When a neutral cesium vacancy defect (VCs) in CsMg2Zn2As3 (space group P-4m2) (32-atom cell, chemical potentials of the pure elements) is calculated with MACE-MPA-0+D3(BJ) (machine-learned potential), the formation enthalpy is 2.23 eV.